Q: What does r²SCAN molecular dynamics give for the recoil ejection of HfCl from the surface of Cl-exchanged hydroxylated monoclinic HfO2(-111) slab with 2.3 terminal and 2.3 bridging OH nm⁻² and 3.1 Cl nm⁻² in place of OH (HfCl with its bridging ligands kicked collectively along the outward normal, 6 Hf–O + 1 Hf–Cl + 1 Cl–Hf bonds to the surface, Hf depth 2.51 Å below the top atom, cell area 1.31 nm², 0 K) (remark: not checked against measurements; the fragment may still share charge with the slab where its flight was stopped; it passes close to another atom; the threshold for a recoil of one of its atoms alone could be quite different)?
A: The threshold recoil energy (at which the Hf leaves as HfCl2O2) is 23.5 eV.

Q: What does ωB97M-V//ωB97X-D3(BJ) give for the gas-phase ligand exchange TiH2F2 + AlH3 → TiH3F + AlH2F (remark: not checked against measurements)?
A: The reaction enthalpy at 298 K is 42.2 kJ/mol, the Gibbs energy of reaction at 100 °C and 1 bar is 39.0 kJ/mol, the Gibbs energy of reaction at 200 °C and 1 bar is 38.1 kJ/mol, the Gibbs energy of reaction at 300 °C and 1 bar is 37.2 kJ/mol and the Gibbs energy of reaction at 400 °C and 1 bar is 36.3 kJ/mol.

Task: estimate the HSE06 on r²SCAN geometries result for an O atom (bonded to 1 In and 3 Zn; 3.68 Å from the defect) at interstitial H (charge +1; as a hydroxyl; nearest metals Zn at 2.3 Å, Zn at 2.5 Å, In at 2.6 Å, In at 2.9 Å and Zn at 2.9 Å) in amorphous In-Zn oxide (In:Zn = 1:3) (remark: such values missed their lab check; a learned potential made the glass; includes a lasting rearrangement of the glass).
Answer: quadrupole coupling C_Q of ¹⁷O 3.63 MHz

Task: estimate the rev-vdW-DF2 result for the reaction Al(CH3)ClI* → Al(CH3)I* + Cl* on Al/Cu-terminated η2-CuAl(001) (axes b < c < a) (remark: this method missed its lab check).
Answer: activation barrier from the adsorbed reactant 0.37 eV and energy of the transition state relative to the gas-phase reactant -1.77 eV

Q: What does DFT-r2SCAN give for an O atom (bonded to 4 In; 3.19 Å from the defect) at interstitial H (charge +1; as a hydroxyl; nearest metals In at 2.7 Å, Zn at 2.7 Å, In at 2.8 Å, In at 2.9 Å and In at 3.2 Å) in a-In-Zn-O (cation ratio In:Zn = 5:1) (remark: such values missed their lab check; a learned potential made the glass; includes a lasting rearrangement of the glass)?
A: The quadrupole coupling C_Q of ¹⁷O is -1.43 MHz and the field-gradient asymmetry η is 0.68.

Task: estimate the harmonic transition-state theory on rev-vdW-DF2 result for the reaction Al(CH3)* → Al* + CH3* on Al-terminated γ-TiAl(110) precovered with 11.0 C per nm² (slab cell with a surface area of 1.37 nm²) (remark: this method missed its lab check on clean surfaces' barriers; the surface itself rearranges; the layer rearranges into a lower form than its reference; the layer has a lower arrangement that the search missed; the saddle has no imaginary mode on a rigid slab; counts from the reactant's rearranged layer; may include a further rebuilding of the surface; may be too fast, as any rise to the separated fragments isn't counted).
Answer: log10 of the forward rate constant in s⁻¹ (200 °C) 0.6, log10 of the forward rate constant in s⁻¹ (300 °C) 2.6 and log10 of the forward rate constant in s⁻¹ (400 °C) 4.0

Q: What does DFT-r2SCAN give for interstitial O near the interface of Al2SiO5 on GaN(0001) (1.3 Å into the GaN from interface 2, the N face, (000-1), of GaN against Al2SiO5, bonded to 4 Ga at charge +2, bonded to 3 Ga at charge -2) (remark: one site in one model; includes a wider rearrangement of the stack; the defect moves or rebonds away from this site; its depth differs with its charge; the same calculation in HSE06 missed its lab check)?
A: The transition level above valence band of GaN (+2/0) is 0.90 eV.

Task: estimate the DFT-r2SCAN result for an O atom (bonded to 3 In and 1 Zn; 3.74 Å from the defect) at interstitial H (charge -1; as a hydroxyl; nearest metals Ga at 2.3 Å, Ga at 2.4 Å, In at 2.8 Å, In at 2.8 Å and Zn at 2.9 Å) in amorphous oxide with a metal composition of In:Ga:Zn = 1:1:2 (remark: not checked against measurements; a learned potential made the glass; it may ionize in a larger cell; metals trap two of the electrons, and in HSE06 such forms are almost never as stable as charge +1; includes a lasting rearrangement of the glass; without the cell's charged background, about 0.2 eV higher per unit of positive charge; with the core hole its sign may differ).
Answer: initial-state O 1s binding-energy shift (relative to its element's mean in the defect-free film) -0.24 eV and initial-state O 1s binding-energy shift (relative to the same atom without the defect) -0.01 eV

Task: estimate the B2GP-PLYP-D3(BJ)//ωB97X-D3(BJ) result for gas-phase dissociative attachment (e + Cr(CO)4(OH2) → CO + Cr(CO)3(OH2)⁻) (remark: not checked against measurements; the double hybrid and the other functionals disagree; a ground state's spin is unsure; spin-contaminated).
Answer: thermochemical threshold energy at 0 K 1.44 eV

Task: estimate the r²SCAN+rVV10//rev-vdW-DF2 result for IrF6 on H-precovered Ir(211) (5.5 H/nm²) (slab cell with a surface area of 1.09 nm²) (remark: the same calculation in rev-vdW-DF2 missed its lab check on clean surfaces; an adsorbed state may be short-lived; it binds differently on the clean surface).
Answer: change in adsorption energy from the clean surface (positive if weaker) 0.92 eV

Task: estimate the HISS result for Cr on Ga's site in CuAu-I ordered InGaAs2 in P-4m2 (net spin 3 μB at charge 0 and 4 μB at charge -1) (remark: such barriers missed their lab check, and real ones can be far lower).
Answer: classical capture barrier from the configuration-coordinate curves (electron capture at charge 0) 0.49 eV

Q: What does optB88-vdW//rev-vdW-DF2 give for the reaction Ru(C6H6)(chd)* + O* → Ru(cyclo[CH2CHCHCHCHCH])(C6H6)* + OH* on Ru(10-15) precovered with 5.9 O per nm² (1.69 nm² cell, chd: 1,3-cyclohexadiene) (remark: the same calculation in rev-vdW-DF2 missed its lab check on clean surfaces' barriers; the barrier may be far too high, as the path may not begin at the reactant's lowest pose; the layer rearranges into a higher form than its reference, and a lower one may exist; the search may have missed a lower arrangement of the layer; the clean surface's cell may differ in width; it binds differently on the clean surface)?
A: The energy of the transition state less that on the clean surface, both relative to the gas is 1.25 eV.